DFT results

triclinic Au3Sn3BiSb2 [P1]
functional: MACE-MPA-0 (machine-learned potential)
cell volume per atom: 27 Å³ per atom

rhombohedral SrCa2In4O9 [R32]
functional: PBEsol
cell volume per atom: 14 Å³ per atom

rhombohedral ordered Mg0.875Zn0.125O [R-3m], indium-on-magnesium substitution (site 2 of 4), In doping level: 14.3%
functional: r²SCAN
remark: doubtful
theoretical largest gap near E_F: 1.148 eV

monoclinic PbSnSSe(0 1 0) slab [Cm], 4.2 Å thick layer
functional: HISS
E_vac − E_VBM: 5.8 eV

orthorhombic In3B2PAs4(0 1 0) slab [Imm2], 7.6 Å thick layer
functional: HSE06
electronic DOS in a window of about ±0.2 eV centered on the Fermi energy: 0.080 states/eV per atom

monoclinic pentamolybdenum trisilicide (Mo5Si3) [C2/c], lithium-on-silicon substitution (next to 8 Mo and 2 Si), 1-in-12 replacement
functional: r²SCAN
energy of substitution: 1.7 eV

La8Rh5Co [I-4], Mn substituting for Rh (site 1 of 2), 1 in 10
functional: HSE06
spin polarization near the Fermi level: -10.70 %
total spin magnetic moment of the cell: 6.204 Bohr magnetons
largest on-site spin moment: 4.555 Bohr magnetons

MgRh3In2 [P-3m1], Zn substituting for In, 1 in 12
functional: PBEsol
electronic DOS in a window of about ±0.4 eV centered on the Fermi energy: 0.311 states/eV per atom

orthorhombic iron vanadate (FeVO4) [Imma], neutral vanadium monovacancy, relative to the pure elements, supercell of 24 atoms
functional: r²SCAN
remark: doubtful
E_f: 11.6 eV

triclinic Al7P3As4 [P1], neutral antisite arsenic on the phosphorus sublattice (site 3 of 3), relative to the pure elements, supercell of 28 atoms
functional: PBEsol
E_f: 0.3 eV

L21 TaCo2Al, palladium-on-aluminum substitution, 1-in-8 replacement
functional: PBEsol
electronic DOS in a window of about ±0.4 eV centered on the Fermi energy: 0.605 states/eV per atom
spin polarization near the Fermi level: 12.23 %
total spin magnetic moment of the cell: 12.44 Bohr magnetons
largest on-site spin moment: 0.869 Bohr magnetons

hexagonal Mg3PdAl3Ge2(10-10) slab [P-62m], 5.8 Å thick layer
functional: r2SCAN+rVV10
electronic DOS in a window of about ±0.2 eV centered on the Fermi energy: 0.324 states/eV per atom

TiRuNiAl [F-43m], neutral Ni vacancy, 32-atom cell
functional: mBEEF
electronic DOS in a window of about ±0.4 eV centered on the Fermi energy: 0.543 states/eV per atom

tetragonal LuCr4Al8 [I4/mmm], neutral antisite chromium on the aluminum sublattice (14-fold site), 26 atoms per supercell
functional: mBEEF
remark: doubtful
electronic DOS in a window of about ±0.4 eV centered on the Fermi energy: 0.603 states/eV per atom
largest on-site spin moment: 2.956 Bohr magnetons

trigonal Au5CuSn6(10-10) slab [P-31m], 6.4 Å thick layer
functional: optPBE-vdW
remark: doubtful: it includes the strain energy of another functional's geometry
surface energy γ: 0.7 J/m^2

KMnCl3 [I4/mcm], neutral Mn vacancy, 30-atom cell
functional: r²SCAN
total spin magnetic moment of the cell: 2.999 Bohr magnetons
largest on-site spin moment: 4.429 Bohr magnetons

hexagonal LaZnSi [P6_3/mmc], germanium-on-silicon substitution, 1-in-12 replacement
functional: PET-OMat-S (machine-learned potential)
energy of substitution: -0.2 eV

orthorhombic Hf2TaNbGe2(1 0 0) slab [Immm], 7.6 Å thick layer
functional: v2-sregTM
vacuum work function: 4.2 eV

monoclinic ordered SnS0.5Se1.5 [Cm], two-dimensional crystal, 2-layer
functional: HISS
remark: doubtful
EA: 5.1 eV

tetragonal silver thioarsenate (Ag3AsS4) [I-42m], bismuth-on-sulfur substitution, 1-in-32 replacement
functional: PBEsol
remark: doubtful: the moment doesn't fit the electron count, so bands are partly filled on this k-mesh
total spin magnetic moment of the cell: 0.740 Bohr magnetons
largest on-site spin moment: 0.143 Bohr magnetons

SrCa2ZnO4 [Cmcm]
functional: BLYP
theoretical largest gap near E_F: 3.210 eV
theoretical gap between the highest occupied and lowest unoccupied levels: 3.210 eV

tetragonal Fe2CoPt2Ni(1 1 0) slab [P4mm], 3.7 Å thick layer
functional: r²SCAN
electronic DOS in a window of about ±0.2 eV centered on the Fermi energy: 0.787 states/eV per atom
spin polarization near the Fermi level: -56.16 %
largest on-site spin moment: 3.408 Bohr magnetons

rhombohedral BaSrPtZn [R3m], potassium-on-strontium substitution, 1-in-7 replacement
functional: AM05
electronic DOS in a window of about ±0.4 eV centered on the Fermi energy: 0.572 states/eV per atom

fluorite-type PtSn2 [Fm-3m], lutetium-on-tin substitution, 1-in-16 replacement
functional: r2SCAN+SOC
electronic DOS in a window of about ±0.4 eV centered on the Fermi energy: 0.322 states/eV per atom